Computed values

When a pair made of a lanthanum monovacancy and a hydrogen interstitial defect in hexagonal La<sub>2</sub>O<sub>3</sub> (charge -2, atom: O with 1 H at 0.97 Å and 3 La at 2.52 to 2.55 Å, 1.0 Å from the defect) is calculated with r²SCAN, the O Bader charge q (ground state) is -1.39 e and the Bader charge difference Δq of O (defective minus pristine crystal) is -0.03 e.

We ran r2SCAN ΔSCF on r2SCAN+rVV10 geometries on a Sn atom (in Cl2Sn; bonded to 2 Cl, and to Ru of the surface) of reacted SnCl4 (split into Cl2Sn (on Ru) and 2 × Cl (on Al and Ru)) on clean RuAl(110) (adsorption density 1.00 nm⁻²) (remark: not checked against measurements; other products may be lower) and found that its ΔE<sub>B</sub>(Sn 3d5/2) relative to Sn bound to 4 Cl in SnCl<sub>4</sub>(g), with the adsorbate-free work function φ added to the Fermi-referenced E<sub>B</sub> is -4.66 eV, its tin 3d5/2 chemical shift (initial-state part, relative to tin bonded to 4 Cl in SnCl<sub>4</sub> vapour, after adding the work function of the surface without adsorbates) is -1.59 eV and its final-state (FS) term of the Sn 3d5/2 CLS (ref. Sn bound to 4 Cl in SnCl<sub>4</sub> gas, adsorbate-free surface WF added) is -3.07 eV.

We ran LAK on r2SCAN geometries on an O atom (bonded to 1 In and 3 Zn; to 2 In and 2 Zn without the defect; 1.81 Å from the defect) at an O vacancy (charge +2; the missing O was bonded to 4 Zn; nearest metals Zn at 1.7 Å, Zn at 2.1 Å, Zn at 2.9 Å, Zn at 2.9 Å and Zn at 3.0 Å) in amorphous In-Zn oxide (In:Zn = 1:5) (remark: such values missed their lab check; a learned potential made the glass) and found that its ¹⁷O quadrupole coupling C_Q (eQV_zz/h) is 3.75 MHz.

When the gas-phase ion-pair formation e⁻ + SnI3 → SnI2⁺ (rearranged) + I⁻ + e⁻ is calculated with ωB97M-V//ωB97X-D3(BJ) (remark: not checked against measurements), the thermochemical threshold E<sub>th</sub>(0 K) is 6.78 eV.

We ran optB88-vdW//rev-vdW-DF2 on the reaction NH3* + Cl* → NH2* + HCl* on Al/Ir-terminated IrAl(110) (remark: the same calculation in rev-vdW-DF2 missed its lab check; a lower minimum lies just before the saddle) and found that its ΔE‡ from the separately adsorbed reactants is 1.35 eV.

We ran ωB97X-D3(BJ) on the reactant complex of the gas-phase oxidative addition Rh(acac)(CO) + CH3OH → RhH(CH3O)(acac)(CO) (singlet; acac: acetylacetonate) and found that its r(O–H) of the scissile bond is 0.97 Å, its Mayer bond order for the oxygen–hydrogen bond that undergoes cleavage in the reaction is 0.93, its separation of the rhodium and oxygen atoms between which the reaction forms a bond is 2.12 Å, its Mayer bond order for the rhodium–oxygen bond established in the course of the reaction is 0.37, its separation of the rhodium and hydrogen atoms between which the reaction forms a bond is 2.45 Å and its Mayer bond order for the rhodium–hydrogen bond established in the course of the reaction is 0.00.

When *PF<sub>3</sub> → *PF<sub>2</sub> + *F over Ir(111) is calculated with rev-vdW-DF2 (remark: not checked against measurements), the energy change of the surface reaction, each species adsorbed on its own is 0.59 eV.

When arsenic at the zirconium position in polar orthorhombic ZrO<sub>2</sub> is calculated with r2SCAN with HSE06 band edges (remark: the host's gap may be too narrow; this method missed its lab check), the (1+/1−) level relative to the valence band maximum is 2.48 eV and the (1+/1−) level's depth below the conduction band minimum is 3.02 eV.

We ran transition-state theory on ωB97M-V//PBE0-D3(BJ) on the gas-phase reaction TaF4(NiPr2) → TaF4(NHiPr) + propene (remark: not checked against measurements) and found that its decadic logarithm of k∞ in s⁻¹ at a temperature of 200 °C is -13.4, its decadic logarithm of k∞ in s⁻¹ at a temperature of 300 °C is -8.6 and its decadic logarithm of k∞ in s⁻¹ at a temperature of 400 °C is -5.3.

When CH4 adsorbed on β-Si3N4(0001) with 6.0 OH and 6.0 NH per nm² (coverage 0.67 per nm², intact) is calculated with rev-vdW-DF2//r2SCAN+rVV10 (remark: not checked against measurements; the surface is metastable, as it has a lower form), the E<sub>ads</sub> (negative for stable adsorption) is -0.12 eV.

We ran RPBE on a-Al<sub>2</sub>O<sub>3</sub>/a-InGaZnO<sub>4</sub> interface with a nearby oxygen vacancy (1.4 Å into the amorphous Al2O3 from interface 2, total charge 0, reaction: the O vacancy + H2 → 2 H on its cations) (remark: one path at one site in one model; not checked against measurements) and found that its energy of the reaction-path starting point relative to the neutral site and H<sub>2</sub> at infinite separation is 0.66 eV, its E<sub>TS</sub> − E(site⁰) − E(H<sub>2</sub>, gas) is 2.06 eV and its final-state energy relative to the isolated neutral site and gas-phase H<sub>2</sub> is 0.33 eV.

We ran r2SCAN on r2SCAN+rVV10 geometries on 2H-phase MoS<sub>2</sub> (P63/mmc) with 1% As-for-S substitution (dopant concentration 3.7×10²⁰ cm⁻³) (bulk layered structure, periodically repeated neutral impurities, r2SCAN+rVV10 lattice of the pure host, spin-orbit coupling not included) (remark: the same calculation in HSE06 missed its lab check) and found that its computed E<sub>g</sub>(charged) − E<sub>g</sub>(neutral) for the undoped host with as many holes in jellium is 0.004 eV, its hole optical mass in the jellium-doped pure host at equal carrier density is 0.787 mₑ and its unscreened plasmon energy of the undoped host at matched hole density in a homogeneous neutralizing background is 0.804 eV.